First-principles data

- Ge$_3$SiTi$_2$ (space group C2): DFT (r2SCAN) average distance d$_{avg}$ from Si to the 10 nearest atoms 2.755 Å, average distance d$_{avg}$ from Ge to the 10 nearest atoms 2.757 Å
- TaW (space group P$\bar{1}$), Mo$_{Ta}$ (site 3 of 4), 1/16 substitution: AM05 (remark: doubtful: it includes the strain energy of another functional's geometry) substitution energy E$_{sub}$ -0.39 eV
- BaBi$_2$Zn$_2$(1 0 0) slab (space group I4/mmm), thickness t = 7.5 Å: DFT (r2SCAN) WF 3.52 eV
- U3Fe2PtGa3 (space group P3): DFT (PBEsol) electronic DOS in a window of about ±0.4 eV centered on the Fermi energy 1.603 states/eV per atom, DOS spin polarization near E$_F$ 36.65 %, max. atomic spin moment m$_s$ 1.039 μB
- IrRh$_4$, thin (110)-oriented layer, ~8 Å thick ({210} of the parent cubic lattice), outermost Rh replaced by Pt: DFT (PBEsol) electronic DOS in a window of about ±0.2 eV centered on the Fermi energy 1.361 states/eV per atom
- GeSiO4 (space group P-421m), (001) surface, 5.6 Å film: revTPSS (remark: doubtful: it includes the strain energy of another functional's geometry) surface formation energy 1.21 J m⁻²
- Al$_6$MoTi (space group P4/mmm), Hg$_{Al}$ (next to 8 Al and 4 Ti), 1/24 substitution: SCAN (remark: doubtful: it includes the strain energy of another functional's geometry) substitution energy E$_{sub}$ 0.86 eV
- MgZr2N3 (space group Pnma), Cd substituting for Mg, 1 in 8: hybrid DFT (HSE06) substitution energy E$_{sub}$ 3.38 eV
- PS$_4$Sr(0 1 0) slab (space group P$\bar{1}$), thickness t = 12.7 Å: r2SCAN+rVV10 electron affinity (EA) 4.14 eV
- AlZrTaO6 (space group P42nm), (100) surface, 7.0 Å film: DFT (r2SCAN) surface formation energy 1.39 J m⁻²
- Hf$_2$O$_8$TiV (space group Pmmm), Er$_{Hf}$ (site 1 of 2), 1/6 substitution: DFT (r2SCAN) electronic DOS in a window of about ±0.4 eV centered on the Fermi energy 0.118 states/eV per atom, DOS spin polarization near E$_F$ 35.25 %, net μ$_{spin}$ per cell 5 μB, max. atomic spin moment m$_s$ 2.932 μB
- CaCu$_2$La$_2$O$_6$(1 0 1) slab (space group I4/mmm), thickness t = 7.4 Å: DFT (PBEsol) surface formation energy 0.98 J m⁻²
- rutile (titania), (1 1 0) face, thickness t = 6.5 Å: hybrid DFT (HSE06) calculated energy band gap 3.94 eV [experiment: bulk TiO2 (rutile, P42/mnm): band gap = 3.01 eV]
- AlAu$_2$Hf(10$\bar{1}$0) slab (space group P6$_3$/mmc), thickness t = 11.4 Å: DFT (PBEsol) (remark: doubtful) electronic DOS in a window of about ±0.2 eV centered on the Fermi energy 0.502 states/eV per atom
- RuV$_3$(1 1 0) slab (space group Fm$\bar{3}$m), thickness t = 10.4 Å: DFT (LDA) calculated energy band gap 0.00 eV
- In$_3$Na$_4$RhSe$_8$ (space group R$\bar{3}$m): DFT (PBEsol) polycrystalline shear modulus in the Voigt-Reuss-Hill approximation 25.77 GPa, Young's modulus E in the Hill approximation 64.90 GPa, elastic stiffness c11 97.54 GPa, elastic stiffness c12 31.94 GPa, elastic stiffness c13 24.12 GPa, elastic stiffness c33 61.16 GPa
- Mg$_3$MnO$_4$(1 0 0) slab (space group I4/mmm), thickness t = 10.6 Å: DFT (r2SCAN) (remark: not the ground state) electron affinity (EA) 1.71 eV
- Hf$_2$N$_8$Ti$_5$Zr (space group R3m), C$_{N}$ (site 2 of 8), 12.5% C doping: DFT (LDA) electronic DOS in a window of about ±0.4 eV centered on the Fermi energy 0.371 states/eV per atom
- Cu$_3$Sn (space group P6$_3$/mmc): hybrid DFT (HSE06) electronic DOS in a window of about ±0.4 eV centered on the Fermi energy 0.212 states/eV per atom
- CoNi$_5$(0 0 1) slab (space group P2/m), thickness t = 6.0 Å: DFT (PBEsol) calculated energy band gap 0.00 eV
- AuMg$_2$Rh (space group P4/mmm): DFT (PBEsol) (remark: without LO-TO splitting) top zone-centre optical mode 354 cm⁻¹
- GeTiV (space group P4/nmm): r2SCAN+D3(BJ) volume per atom 14.7 A^3/atom
- Pd$_2$Pt$_5$Zn (space group I4/mmm), Al$_{Pt}$ (next to 8 Pt and 4 Zn), 1/25 substitution: r2SCAN+SOC (remark: doubtful: it includes the strain energy of another functional's geometry) substitution energy E$_{sub}$ -2.24 eV
- BrCl$_6$CuK$_2$ (space group I4/mmm): TM volume per atom 27.5 A^3/atom